{"formula": "Mn2Ge (manganese germanide)", "sg": "P63/mmc", "case": "(10-10) surface plane, 7.1-Å-thick slab", "xc": "HISS", "remark": "doubtful: it includes the strain energy of another functional's geometry", "E_surf [J/m2]": 0.34}
{"formula": "Rb2NaHgF6 (rubidium sodium mercury fluoride)", "sg": "I4/m", "case": "(1 0 0) surface plane, 12.3-Å-thick slab", "xc": "DFT (r2SCAN)", "E_surf [J/m2]": 0.39}
{"formula": "intermetallic Pt3Cu4", "sg": "C2/m", "case": "(1 0 0) surface plane, 15.6-Å-thick slab", "xc": "PET-OMAD-S (machine-learned potential)", "E_surf [J/m2]": 1.83}
{"formula": "SrCoSi (strontium cobalt silicide)", "sg": "P4/nmm", "case": "(1 0 0) surface plane, 3.9-Å-thick slab", "xc": "DFT-LDA", "remark": "doubtful: it includes the strain energy of another functional's geometry", "E_surf [J/m2]": 1.19}
{"formula": "intermetallic UAu2Al2", "sg": "Cmme", "case": "(1 1 0) surface plane, 4.3-Å-thick slab", "xc": "MACE-MPA-0 (machine-learned potential)", "remark": "not the ground state", "E_surf [J/m2]": 1.08}
{"formula": "KAs2", "sg": "C2/m", "case": "(010) surface, 10.9 Å film", "xc": "r2SCAN+D3(BJ)-ATM", "remark": "doubtful: it includes the strain energy of another functional's geometry", "E_surf [J/m2]": 0.50}
{"formula": "Ge2SeTe", "sg": "Cm", "case": "(0 1 0) surface plane, 10.1-Å-thick slab", "xc": "PET-MAD-S 1.6 (machine-learned potential)", "E_surf [J/m2]": 0.40}
{"formula": "intermetallic La6NiSn2", "sg": "Fm-3m", "case": "(1 1 1) surface plane, 11.7-Å-thick slab", "xc": "hybrid DFT (HSE06)", "remark": "doubtful: it includes the strain energy of another functional's geometry", "E_surf [J/m2]": 0.66}
{"formula": "Ta4C2N", "sg": "R-3m", "case": "(11-20) surface plane, 4.7-Å-thick slab", "xc": "DFT (PBEsol)", "E_surf [J/m2]": 3.32}
{"formula": "TiTaO4 (titanium tantalum oxide)", "sg": "P21/c", "case": "(0 0 1) surface plane, 10.1-Å-thick slab", "xc": "hybrid DFT (HSE06)", "remark": "doubtful: it includes the strain energy of another functional's geometry", "E_surf [J/m2]": 1.32}
{"formula": "Hf5Fe4Pd", "sg": "P4/mmm", "case": "(101) surface, 6.0 Å film", "xc": "DFT (r2SCAN)", "E_surf [J/m2]": 2.71}
{"formula": "intermetallic Co3Ni3Cu", "sg": "P63/m", "case": "(0001) surface plane, 10.0-Å-thick slab", "xc": "MACE-MPA-0 (machine-learned potential)", "E_surf [J/m2]": 2.00}